First-principles data

r²SCAN+rVV10 run on CsGdCrS3 in Cmcm, orthorhombic finished: shortest Cr–S distance = 2.34 Å, shortest Gd–S distance = 2.75 Å, shortest Cs–S distance = 3.57 Å
DFT (r2SCAN) run on CeTb2YN4 in P2/m, monoclinic finished: shortest Ce–N distance = 2.47 Å, shortest Tb–N distance = 2.47 Å, shortest Y–N distance = 2.47 Å
DFT (r2SCAN) run on YGa2Ge2 in P-3m1, trigonal finished: shortest Ga–Ge distance = 2.54 Å, shortest Y–Ge distance = 3.03 Å
DFT (r2SCAN) run on Gd4O4(BO3)Cl in P21/c, monoclinic finished: shortest B–O distance = 1.37 Å, shortest Gd–O distance = 2.23 Å, shortest Gd–Cl distance = 2.93 Å
r²SCAN+rVV10 run on AgCu2Cl6 in P-1 finished: shortest Cu–Cl distance = 2.27 Å, shortest Ag–Cl distance = 2.48 Å
DFT (r2SCAN) run on YNiAl6 in P4/mmm finished: shortest Ni–Al distance = 2.45 Å, smallest aluminum–aluminum separation d_min = 2.48 Å, shortest Y–Al distance = 3.15 Å
r²SCAN+rVV10 run on C8H4N2S2 in P21/c finished: shortest C–H distance = 1.08 Å, shortest C–N distance = 1.29 Å, smallest carbon–carbon separation d_min = 1.39 Å, shortest C–S distance = 1.73 Å
r²SCAN+rVV10 run on Cs2CeHoSe4 in P-3m1, trigonal finished: shortest Ho–Se distance = 2.89 Å, shortest Ce–Se distance = 2.97 Å, shortest Cs–Se distance = 3.58 Å